## HgZn4SeTe4 [R3m], Sb substituting for Hg, 1 in 4
PBEsol results
calculated gap between filled and empty levels: 0.000 eV

## Cd4Zn4S3Se5 [P3m1], Sb substituting for Se (site 2 of 5), 1 in 15
PBEsol results
remark: doubtful: the moment doesn't fit the electron count, so bands are partly filled on this k-mesh
calculated gap between filled and empty levels: 0.000 eV

## In4NAs3 [No. 115], point defect N_i×, 32-atom supercell
BEEF-vdW results
calculated gap between filled and empty levels: 0.000 eV

## calcium mercury iodide (Ca2HgI4) [No. 166], point defect V_Ca×, 28-atom supercell
HSE06 results
calculated gap between filled and empty levels: 1.711 eV

## Pb3Se2Te [No. 10]
PBEsol results
calculated gap between filled and empty levels: 0.000 eV
calculated widest gap near the Fermi level: 0.226 eV

## ZrGe2N4 [Cc], V substituting for Zr, 1 in 4
PBEsol results
calculated gap between filled and empty levels: 0.000 eV

## barium manganese niobium oxide (Ba3MnNb2O9) [No. 164], point defect V_Nb×, 30-atom supercell
HSE06 results
calculated gap between filled and empty levels: 1.543 eV
net spin moment of the cell: 5 μB
largest spin moment on one atom: 2.972 μB

## Zn8SSe7 [No. 156], point defect Cl_Se (site 3 of 7), 1 in every 21 substituted
HSE06 results
calculated gap between filled and empty levels: 0.000 eV

## PbB4O7 [No. 31], point defect Ga_Pb, 1 in every 4 substituted
LDA results
calculated gap between filled and empty levels: 0.331 eV

## CuBa2TeO6 [No. 12], point defect V_Ba× (12-fold site), 40-atom supercell
PBE0-1/3 results
calculated gap between filled and empty levels: 2.571 eV
net spin moment of the cell: 4 μB
largest spin moment on one atom: 0.999 μB

## Sn2As2Se5 [No. 164], point defect Bi_Se (next to 3 As), 1 in every 20 substituted
rVV10 results
calculated gap between filled and empty levels: 0.000 eV

## Zn3Cd5S7Se [No. 156], point defect Cl_S (site 5 of 7), 1 in every 21 substituted
HSE06 results
calculated gap between filled and empty levels: 0.000 eV

## indium gallium zinc oxide (InGaZnO4) [No. 160], point defect Re_Ga, 1 in every 4 substituted
HLE16 results
calculated gap between filled and empty levels: 1.430 eV

## BaB6 [Pm-3m]
r2SCAN+D4+SOC results
calculated gap between filled and empty levels: 0.000 eV

## SiCl2 [No. 62], point defect Bi_Si, 1 in every 8 substituted
HISS results
calculated gap between filled and empty levels: 0.000 eV

## Ga5InP3Sb3 [No. 1], point defect Sb_Ga× (site 5 of 5), 24-atom supercell
HSE06 results
calculated gap between filled and empty levels: 0.000 eV